Q: What does r2SCAN ΔSCF on HSE06 geometries give for an Al atom (bonded to 4 O at 1.77 to 1.85 Å and 1 Cl at 2.36 Å; bonded to the added Cl; 0.3 Å into the amorphous InGaZnO4 from the interface) at an O vacancy with added 2 Cl (charge 0; 0.4 Å into the amorphous InGaZnO4 from the interface) in a stack of a-Al<sub>2</sub>O<sub>3</sub>/a-InGaZnO<sub>4</sub> stack (remark: atoms' shifts narrowly missed their lab check; one small model of the interface; includes a wider rearrangement of the stack; the frozen core made Al's shifts 12% off in test molecules)?
A: The ΔBE (Al 2p, same atom, with defect minus without) is 0.17 eV.